Computed values

Task: estimate the r²SCAN result for the orthorhombic Y$_3$Ge$_5$ (010) surface in Fdd2 (terminated by Ge over Y).
Answer: tensile surface stress averaged over directions 0.8 N/m

Task: estimate the r2SCAN+rVV10 result for the monoclinic BiInSe$_2$ (100) surface in C2/m (terminated by half a plane of Bi over half a plane of Bi and 2 Se).
Answer: tensile surface stress averaged over directions -0.3 N/m

Task: estimate the r²SCAN result for the antiferroelectric PZO (011) surface (terminated by O over O and O).
Answer: tensile surface stress averaged over directions -0.1 N/m

Q: What does r²SCAN give for the (0001) surface of DyAu3Al7 in R-3c (ending in half a plane of Dy over 3 Al)?
A: The tensile surface stress averaged over directions is 1.2 N/m.

Task: estimate the r²SCAN result for the (100) surface of η-Nb3Fe3N in Fd-3m (ending in half a plane of Nb over Nb).
Answer: tensile surface stress averaged over directions 1.1 N/m

Q: What does r²SCAN give for the (10-12) surface of YAl2Ge2 in P-3m1 (ending in Ge over Al)?
A: The tensile surface stress averaged over directions is 3.2 N/m.

Task: estimate the r²SCAN result for the monoclinic MgPtAu$_2$O$_4$ (11-1) surface in P2/m (terminated by 2 O over MgPtAu$_2$).
Answer: tensile surface stress averaged over directions 1.8 N/m

Task: estimate the r2SCAN+rVV10 result for the hexagonal BaAuAs (10-10) surface in P6$_3$/mmc (terminated by half a plane of Ba over AuAs).
Answer: tensile surface stress averaged over directions -0.8 N/m

Q: What does r²SCAN give for the trigonal YAl$_2$Si$_2$ (10-11) surface in P-3m1 (terminated by Al over Si)?
A: The tensile surface stress averaged over directions is 0.2 N/m.

Task: estimate the r²SCAN result for the (001) surface of Y2IrGe2 in C2/m (ending in YGe over YIr).
Answer: tensile surface stress averaged over directions 1.3 N/m

Q: What does r²SCAN give for the cubic Y$_6$In$_2$O (110) surface in Fm-3m (terminated by half a plane of Y over Y$_2$In$_2$O)?
A: The tensile surface stress averaged over directions is 0.7 N/m.

Task: estimate the r²SCAN result for the monoclinic Y$_2$IrSi$_2$ (010) surface in C2/m (terminated by Y$_2$IrSi$_2$ over Y$_2$IrSi$_2$).
Answer: tensile surface stress averaged over directions 1.7 N/m

Q: What does r²SCAN give for the hexagonal Mg$_2$MoB$_6$ (10-10) surface in P6/mmm (terminated by MgB$_2$ over MoB$_2$)?
A: The tensile surface stress averaged over directions is 0.7 N/m.

Q: What does r²SCAN give for the cubic holmium monosulfide (110) surface in Fm-3m (terminated by HoS over HoS)?
A: The tensile surface stress averaged over directions is 1.4 N/m.

Q: What does r2SCAN+rVV10 give for the rhombohedral Sb$_4$Te$_3$ (10-17) surface in R-3m (terminated by SbTe over Sb$_2$Te)?
A: The tensile surface stress averaged over directions is 0.0 N/m.

Task: estimate the r²SCAN result for the triclinic Mn$_4$Al$_{11}$ (010) surface in P-1 (terminated by half a plane of Al over Al and Mn).
Answer: tensile surface stress averaged over directions 0.0 N/m

Task: estimate the r2SCAN+rVV10 result for the triclinic C$_{20}$H$_{32}$CdN$_4$O$_6$S$_2$ (110) surface in P-1 (terminated by OH$_2$ over OH$_2$ and CH).
Answer: tensile surface stress averaged over directions 0.1 N/m

Q: What does r²SCAN give for the monoclinic Hf$_6$C$_5$O (001) surface in C2/m (terminated by half a plane of C$_2$O over 3 Hf)?
A: The tensile surface stress averaged over directions is -1.1 N/m.

Q: What does r²SCAN give for the (101) surface of Zr3Al2 in P42/mnm (ending in ZrAl over Zr)?
A: The tensile surface stress averaged over directions is 0.7 N/m.

Task: estimate the r²SCAN result for the tetragonal YbAu$_4$ (121) surface in I4/m (terminated by YbAu$_4$ over YbAu$_4$).
Answer: tensile surface stress averaged over directions 1.9 N/m

Task: estimate the r2SCAN+rVV10 result for the tetragonal Ba$_4$In$_2$Te$_2$S$_5$ (100) surface in P4/mbm (terminated by Ba (out of BaS$_2$) over Te, 2 S (out of BaS$_2$) and Ba$_2$In$_2$S).
Answer: tensile surface stress averaged over directions 0.4 N/m

Task: estimate the r2SCAN+rVV10 result for the monoclinic In$_4$Te$_3$Se (010) surface in P2/c (terminated by In$_2$Te$_2$ over In$_2$TeSe).
Answer: tensile surface stress averaged over directions 1.1 N/m

Q: What does r²SCAN give for the (110) surface of GdAl in Cmcm (ending in Gd over Al)?
A: The tensile surface stress averaged over directions is 0.8 N/m.

Task: estimate the r²SCAN result for the tetragonal YScIr$_2$ (001) surface in P4/mmm (terminated by half a plane of Y over Ir).
Answer: tensile surface stress averaged over directions 4.0 N/m